At the PBEsol+SOC level, tetragonal BaAuZn2Ga intermetallic (I4mm, #107) shows a density of states within about 0.4 eV of the Fermi level of 0.487 states/eV per atom.

At the PET-OMat-S (machine-learned potential) level, Pb2Sn2S2TeSe (C2/m) shows an elastic Debye temperature of 180.3 K.

According to HSEsol, a sheet of MnFeS2 (P-4m2) (4 layers) (remark: doubtful) has a work function of 5.80 eV.

According to r2SCAN+SOC, a zirconium substitutional on hafnium (6-fold site) in monoclinic hafnium vanadium tin antimonide Hf10VSnSb4 (C2, #5) (1 out of 20) has a density of states within about 0.4 eV of the Fermi level of 0.729 states/eV per atom.